First-principles data

Compound	Case	Functional	Remark	NQCC C_Q for ¹⁷O [MHz]	Electric field gradient asymmetry parameter
a-InGaZnO4 model prepared by cooling at 3 K/ps	O atom (bonded to 2 In and 2 Ga at 1.91 to 2.43 Å), defect-free, quenched sample 4	r2SCAN meta-GGA	such values missed their lab check; a learned potential made the glass; the sign means little, as η is near 1	2.67	0.95